Computed values

Co [P63/mmc], vacancy-trapped sulfur, FM state, S 12-fold coordinated to Co
functional: r2SCAN on rescaled RPBE geometries
remark: not checked against measurements; this functional tends to overestimate metals' moments
interstitial S–vacancy binding energy without zero-point correction (positive = attractive): 4.05 eV
E_b(S–vacancy) for interstitial S (positive = attractive, incl. RPBE ZPE): 4.11 eV

TaN [P-62m], V_Ta–S complex, minimum-energy V_Ta site, local environment of S: 1 Ta, 3 N
functional: RPBE on rescaled r2SCAN geometries
remark: not checked against measurements; the small cell strains the interstitial, raising its energy; includes the vacancy's move to another kind of site
interstitial S–vacancy binding energy without zero-point correction (positive = attractive): 1.83 eV
zero-point-corrected vacancy binding energy E_bind of interstitial S (ZPE from r2SCAN, positive when binding is favorable): 1.87 eV